Within AM05, an isolated sheet of In1 S1 (-1.2% uniaxial strain along a shortest lattice vector) is found to have a CBM effective mass of 0.24 m_0. ordered CdS0.5Se0.5 in #8 (-1% biaxial strain in the (100) plane) was studied in PBE, where its d_max from Se to its first coordination shell equals 2.666 angstrom and its perpendicular strain ε_⊥ along the (100) normal equals 1.140 %. Within Stillinger-Weber (force field), Cd2ZnS3 in P3m1 (on the lattice of Cd2ZnSe3) is found to have an elastic stiffness coefficient c44 of 31.72 GPa, a ν_H of 0.205, a v_L (polycrystal) of 4.834 km/s, a transverse elastic wave velocity in the polycrystal of 2.943 km/s and a Debye temperature (elastic) of 327.2 K. Ca1 O6 Sr1 Ti2 in #25 (-0.5% biaxial strain in the (001) plane) was studied in rigid-ion Morse (force field) (remark: doubtful), where its atomic volume equals 12 Å3/atom. cubic perovskite NaTaO3 (+1% biaxial strain in the (001) plane) was studied in SevenNet-0 (machine-learned potential) (remark: without LO-TO splitting), where its maximum zone-center phonon frequency (no LO-TO splitting) equals 551 cm-1. TiSnZrSe6 in Cm (on the lattice of TiSnPtSe6) was studied in LDA, where its average DOS within approximately ±0.2 eV of the Fermi level equals 0.256 states/eV per atom. Measurements on unstrained NiFe (tetrataenite, P4/mmm) find a density of 8.28 g/cm³. Measurements on unstrained NiFe (tetrataenite, tetraauricupride type, P4/mmm) find a = 2.533, c = 3.582 Å (primitive tetragonal cell, Z=1). Within PBE, tetrataenite (NiFe) (+0.75% uniaxial strain along [001]) is found to have a cell parameter a of 2.510 angstrom, a lattice constant c of 3.600 angstrom, a mass density of 8.388 g/cc, an average nearest-neighbor distance of 2.510 angstrom, a d_min(Fe–first shell) of 2.510 angstrom and a d_max from Fe to its first coordination shell of 2.528 angstrom. alpha-Co2Si was studied in PBEsol, where its net spin moment equals 0.1 μB/atom.